First-principles data

CuGa₂Te₄ (No. 111) by HSE06 -> calculated band gap 0.00 eV
HfIrCoIn (No. 216) by PBEsol+SOC -> calculated band gap 0.00 eV
Ga3AlN4 (R3m), (11-20) surface, 7.9 Å film by r2SCAN -> calculated band gap 2.08 eV; vs lab value: Al0.25Ga0.75N (alloy, amorphous): optical gap 4.1 eV (film, from transmission cutoff near 300 nm, UV-visible transmission)
GaO, (110) film, about 9 Å thick, with In for the outermost Ga by HSE03 (remark: doubtful: a missing or small moment may come from starting with too little spin, or none) -> calculated band gap 0.00 eV
Cr₃OsS₄ (No. 2) by PBEsol+DMFT -> calculated band gap 0.00 eV
Ni₃Bi₂Te₂ (No. 12), (001) face, d_slab = 11.5 Å by r2SCAN -> calculated band gap 0.00 eV
MoSTe (No. 44), sheet, 2L by rev-vdW-DF2 -> calculated band gap 0.96 eV
Cu₂MoSe₄ (No. 121), sheet, 1 monolayer by HSE06 -> calculated band gap 1.67 eV
Ta₃WC₂N₂ (No. 25) by HSE06 -> calculated band gap 0.00 eV
VIr3In2 (P4/mmm) by PBEsol+DMFT -> calculated band gap 0.00 eV
Co4Zn4Sn2SiGe (Imm2) by r2SCAN -> calculated band gap 0.00 eV
YPo (No. 225), (001) face, d_slab = 12.5 Å by HSE06 -> calculated band gap 0.00 eV
Sc₄Hf₅ZrCo₄ (No. 1) by HSE12 -> calculated band gap 0.00 eV
BaLa₂Zn₃ (No. 123), (110) face, d_slab = 5.3 Å by r2SCAN+SOC -> calculated band gap 0.00 eV
copper zinc silicon sulfide (No. 42) by PBEsol -> calculated band gap 1.21 eV; vs lab value: Cu2ZnSiS4 (orthorhombic, wurtzite-derived, Pmn21): band gap 3.04 eV
half-Heusler HfRhAs, (110) face, d_slab = 8.5 Å by HSE06 -> calculated band gap 0.30 eV